Si(SiH3)F2-H + HO2⁻ reaction (aqueous Si-H oxidation, cluster model of Si), stepwise oxidation mechanism, 3 additional explicit waters, etchant concentration 1 mol/L; DLPNO-CCSD(T)/CBS//B3LYP-D4 plus ωB97M-V/SMD solvation (remark: this method missed its lab check); largest free energy barrier at 25 °C measured from the reactants or any preceding minimum 52.4 kJ/mol; log10 of the Eyring rate constant per bond (s⁻¹) at 25 °C and 1 M etchant 3.6
cleavage of the Ge–Ge bond in the Ge cluster model GeH2(OH)-GeH3 by aqueous HF2⁻, direct mechanism with no adduct intermediate, 3 additional explicit waters, etchant concentration 1 mol/L; LC-ωPBE-D3(BJ)/SMD//B3LYP-D4 (remark: this method missed its lab check; the vibrations don't confirm a saddle; ωB97M-V's barriers for Ge and SiGe are far above those from measured etch rates); largest free energy barrier at 25 °C measured from the reactants or any preceding minimum 145.3 kJ/mol; log10 of the Eyring rate constant per bond (s⁻¹) at 25 °C and 1 M etchant -12.7
the aqueous cleavage of the Sb-O bond of Sb(OH)2-OSb(OH)2 (a cluster model of the native oxide of a III-V compound of Sb) by H3PO4, 3 further explicit waters, etchant at 1 mol/L, an alternative to the lowest path found, associative path; ωB97M-V/SMD//B3LYP-D4 (remark: this method missed its lab check; rough, as a constrained structure stands in for a saddle); largest free energy barrier at 25 °C measured from the reactants or any preceding minimum 27.1 kJ/mol
Ge-Si bond breaking by OH⁻(aq) in SiGe modeled as a Ge(GeH3)(SiH3)(OH)-SiH3 cluster, microsolvated by 3 extra waters, 1 mol/L etchant, direct reaction without forming an adduct, not the most favorable path found; LC-ωPBE-D3(BJ)/SMD//B3LYP-D4 (remark: this method missed its lab check; rough, as a constrained structure stands in for a saddle; ωB97M-V's barriers for Ge and SiGe are far above those from measured etch rates); largest free energy barrier at 25 °C measured from the reactants or any preceding minimum 104.0 kJ/mol
aqueous-phase Ge–Si bond scission in the SiGe model cluster GeH2(SiH3)-SiH3 by H2O with the assistance of F⁻, direct mechanism with no adduct intermediate, 3 additional explicit waters, etchant concentration 1 mol/L; ωB97M-V/C-PCM//B3LYP-D4 (remark: this method missed its lab check; rough, as its top isn't a saddle; ωB97M-V's barriers for Ge and SiGe are far above those from measured etch rates); largest free energy barrier at 25 °C measured from the reactants or any preceding minimum 167.4 kJ/mol; log10 of the Eyring rate constant per bond (s⁻¹) at 25 °C and 1 M etchant -16.5
the aqueous cleavage of the Sb-O bond of Sb(OH)2-OSb(OH)2 (a cluster model of the native oxide of a III-V compound of Sb) by F⁻, 3 further explicit waters, etchant at 1 mol/L, an alternative to the lowest path found, associative path; PBE0-D3(BJ)/SMD//B3LYP-D4 (remark: this method missed its lab check; rough, as a constrained structure stands in for a saddle); largest free energy barrier at 25 °C measured from the reactants or any preceding minimum 64.1 kJ/mol
aqueous oxidation of the Si-H bond of Si(OSiH3)3-H (a cluster model of silicon's native oxide) by H2O2 with H3O⁺, microsolvated by 3 additional waters, 1 M etchant with its components preassociated, oxidation via a stepwise route; ωB97M-V/SMD//B3LYP-D4 (remark: this method missed its lab check); largest free energy barrier at 25 °C measured from the reactants or any preceding minimum 122.7 kJ/mol; log10 of the pseudo-first-order Eyring rate constant per bond in s⁻¹ at 25 °C and 1 mol/L preassociated etchant -8.7
the aqueous cleavage of the Y-O bond of Y(OH)F(H2O)-OY(OH)2(H2O) (a cluster model of Y2O3) by H2O2 (keeping its O-O bond), 3 further explicit waters, etchant at 1 mol/L, a path on which the metal first binds the new group; LC-ωPBE-D3(BJ)/SMD//B3LYP-D4 (remark: this method missed its lab check; the metal has fewer neighbors than in many solids, so may react far more easily than its film; the metal may hold too few waters; ωB97M-V's barriers on metals are below measured ones; forms with a further bridge, which can be much lower, were left out); largest free energy barrier at 25 °C measured from the reactants or any preceding minimum 36.2 kJ/mol; log10 of the Eyring rate constant per bond (s⁻¹) at 25 °C and 1 M etchant 6.4
the aqueous cleavage of the Si-Si bond of Si(SiH3)(PH2)(OH)-SiH3 (a cluster model of silicon with phosphorus) by HF, 3 further explicit waters, etchant at 1 mol/L, an alternative to the lowest path found, associative path; LC-ωPBE-D3(BJ)/SMD//B3LYP-D4 (remark: this method missed its lab check); largest free energy barrier at 25 °C measured from the reactants or any preceding minimum 113.8 kJ/mol
aqueous-phase Si–N bond cleavage by H2O in the silicon nitride model cluster SiH(OH)2-NHSiH3, direct mechanism in pure water, no adduct, 3 extra explicit H2O; ωB97M-V/C-PCM//B3LYP-D4 (remark: this method missed its lab check; ωB97M-V's Si-N barriers are far below those from measured etch rates); largest free energy barrier at 25 °C measured from the reactants or any preceding minimum 89.9 kJ/mol; log10 of the pseudo-first-order Eyring rate constant per bond in s⁻¹ at 25 °C in pure water -3.0
Si-N bond-breaking reaction in wet etching of silicon nitride by aqueous HF plus H3O⁺ (cluster model Si(NH2)2F-NH2), microsolvated by 3 additional H2O, c(preassociated etchant) = 1 mol/L, competing associative path, not the lowest path found; LC-ωPBE-D3(BJ)/SMD//B3LYP-D4 (remark: this method missed its lab check; ωB97M-V's Si-N barriers are far below those from measured etch rates); largest free energy barrier at 25 °C measured from the reactants or any preceding minimum 60.5 kJ/mol
wet-etch step in which aqueous F⁻ breaks the Ge-O bond of the GeO2 cluster model GeF3-OGe(OH)3, 1 M etchant, 3 more waters treated explicitly, associative channel; ωB97M-V/SMD//B3LYP-D4 (remark: this method missed its lab check); largest free energy barrier at 25 °C measured from the reactants or any preceding minimum 36.5 kJ/mol; log10 of the Eyring rate constant per bond (s⁻¹) at 25 °C and 1 M etchant 6.4